Calculated properties

According to optB88-vdW//rev-vdW-DF2, the reaction Hf(cyclo[CCHCHCHCH])(Cp)* → Hf(Cp)* + cyclo[CCHCHCHCH]* on Hf/N-terminated HfN(100) (remark: this method puts whole depositions too far uphill) has a ΔE of reaction with adsorbates at infinite separation of 1.14 eV.
According to r²SCAN+rVV10, the etch step *Ga + *OH + HF(g) + HF(g) → *Ga-F + HF(g) + H2O(g) (HF turning OH into H2O, with a second HF as the proton's relay) on GaN(0001) with OH (θ = 0.75) and H$_2$O (θ = 0.25) coadsorbed on separate surface Ga atoms (1.05 nm² surface cell) (remark: not checked against measurements; other bonds change too; the polar slab has an unscreened field; the surface is metastable, as it has a lower form) has a pre-reaction coadsorption energy of both molecules, negative when bound of -1.37 eV.
At the DFT-r2SCAN level, an In atom (bonded to 5 O at 2.05 to 2.19 Å) in amorphous ternary oxide containing indium and gallium in a mole ratio of 1 to 2 (undefected host, quenched structure no. 3) (remark: such values missed their lab check, which had only other elements; a learned potential made the glass) shows a quadrupole coupling constant C_Q of ¹¹⁵In of 171 MHz and a quadrupolar asymmetry parameter η$_Q$ of 0.31.
At the LAK on r²SCAN geometries level, a Zn atom (bonded to 4 O; 3.38 Å from the defect) at an O vacancy with one H 3.4 Å away (charge -1; as H on metal; the missing O was bonded to 1 Ga and 2 Zn; the metals nearest to the vacant site are Zn at 1.6 Å, Zn at 1.7 Å, Zn at 2.1 Å, Zn at 2.2 Å and Zn at 3.3 Å) in amorphous InGaZnO_x (In/Ga/Zn molar ratio 1/1/4) (remark: such values missed their lab check; a learned potential made the glass; it may ionize in a larger cell; metals trap two of the electrons, and in HSE06 such forms are almost never as stable as charge +1; includes a lasting rearrangement of the glass) shows a ⁶⁷Zn NQCC (C_Q) of 18.6 MHz.